DFT results

amorphous gallium zinc oxide with an atomic Ga:Zn ratio of 1:5, O atom (bonded to 1 Ga and 3 Zn; 3.80 Å from the defect) at an O vacancy (charge +2; the missing O was bonded to 1 Ga and 2 Zn; nearest metals Zn at 2.2 Å, Zn at 2.3 Å, Ga at 2.7 Å, Ga at 3.1 Å and Zn at 3.3 Å) by DFT-r2SCAN (remark: not checked against measurements; a learned potential made the glass; includes a lasting rearrangement of the glass; without the cell's charged background, about 0.2 eV higher per unit of positive charge; with the core hole its sign may differ) => initial-state O 1s binding energy relative to the average for oxygen in the defect-free film 0.25 eV, O 1s binding energy shift without final-state effects, relative to the same atom in the absence of the defect -0.07 eV
amorphous In-Ga-Zn oxide (In:Ga:Zn = 5:1:6), In atom (neighbours O at 2.05, 2.05 and 2.14 Å; nearest metal Zn at 3.34 Å; 1.96 Å from the defect) with the most spin in its sphere at an O vacancy with one H 2.7 Å away (charge 0; as H on metal; the missing O was bonded to 2 In and 2 Zn; the metals nearest to the vacant site are In at 2.0 Å, Zn at 2.0 Å, In at 2.2 Å, Zn at 2.7 Å and Ga at 3.6 Å) by DFT-r2SCAN (remark: not checked against measurements; a learned potential made the glass; this method's Ga and In couplings were 30 to 70% too small in two measured radicals; the isotropic part lacks core polarization; this form is never the stable one in HSE06) => isotropic hyperfine interaction with the indium-115 nucleus 4655 MHz, weakest principal hyperfine coupling to the indium-115 nucleus 4538 MHz, intermediate-magnitude principal value of the ¹¹⁵In hyperfine tensor 4541 MHz, A$_{max}$(¹¹⁵In) (hyperfine principal value of largest magnitude) 4885 MHz